Computed values

half-Heusler MnCoSb (space group No. 216) was studied in r2SCAN meta-GGA, where its largest atomic moment equals 3.69 μB, its magnetisation equals 0.73 T, its size of the spin polarisation at Fermi level equals 68 % and its lead of parallel spins over the best other order equals 9 meV per magnetic atom. As measured, it has a saturation moment per atom of 1.33 μB (C1b).

Within r²SCAN+rVV10, MoCr₂Mn₂ (space group No. 139) is found to have a largest atomic moment of 3.14 μB, a magnetisation of 0.00 T and a size of the spin polarisation at Fermi level of 0.00 %.

Within r2SCAN meta-GGA, the (100) surface of Zr₂TaNb₂Mn₆Fe₂Al₂ (space group No. 82) is found to have a surface energy of 2.27 J/m2.

Within r2SCAN meta-GGA, Ag₂AlSn₃Ge₃ (space group No. 194) is found to have a volume of 22.7 Å³/atom.

V₄Pd₅Cu (space group No. 83) was studied in r2SCAN meta-GGA, where its volume equals 14.3 Å³/atom.

AlAsO₄ (space group No. 82) was studied in r²SCAN+rVV10, where its net magnetic moment equals 0.00 μB/atom.

Within r²SCAN+rVV10, CoZn2In (space group Pmmn) is found to have a largest atomic moment of 1.39 μB, a magnetisation of 0.00 T, a size of the spin polarisation at Fermi level of 0.00 % and a lead of parallel spins over the best other order of -48 meV per magnetic atom.

Within r2SCAN meta-GGA, MgBeC (space group No. 129) is found to have a volume of 9.1 Å³/atom.

Within r2SCAN meta-GGA, ThZr₅Ni₂ (space group No. 38) is found to have a net magnetic moment of 0.00 μB/atom.

OsSe₆ (space group No. 147) was studied in r²SCAN+rVV10, where its net magnetic moment equals 0.00 μB/atom.

LaNiSb (space group No. 194) was studied in r2SCAN meta-GGA, where its shear modulus equals 34 GPa and its Young's modulus equals 91 GPa.

Within r²SCAN+U, GdY₃RuCl₅ (space group No. 1) is found to have a shear modulus of 14 GPa and a Young's modulus of 34 GPa.

Within r2SCAN meta-GGA, Ta2Mo2C3 (space group R-3m) is found to have a bulk modulus of 298 GPa.

Ti₄In₃B₂ (space group No. 194) was studied in r2SCAN meta-GGA, where its calculated band gap equals 0.00 eV.

Ca₄RuO₆ (space group No. 167) was studied in PBEsol+DMFT at 600 K, paramagnetic, where its largest instantaneous local moment along one axis by DMFT equals 2.04 μB, its paramagnet's largest lasting local moment along one axis by DMFT equals 1.67 μB and its gap of the paramagnet by DMFT equals 0.5 eV.

LiBaCuGeSe₄ (space group No. 82) was studied in r²SCAN+rVV10, where its calculated least direct gap equals 1.07 eV.